Simulation summary

With rev-vdW-DF2, we obtain for the reaction Ir(cod)(Cp)* + O* → Ir(cod)* + cyclo[CH(O)CHCHCHCH]* on Ir(211) (cod: 1,5-cyclooctadiene) (remark: the saddle is only one stage's, and another may be higher; the barrier may be far too high, as the path may not begin at the reactant's lowest pose; DFT didn't follow the whole path) an Ir-C separation at the saddle point for the dissociating bond of 3.40 Å, a length of the forming C-O bond in the transition state of 1.48 Å, an absolute value of the transition-state imaginary frequency, frozen slab of 30 cm^-1, a q_ads(TS), net Bader charge of -0.48 e and an E_ZPE(TS) − E_ZPE(IS) of -0.07 eV.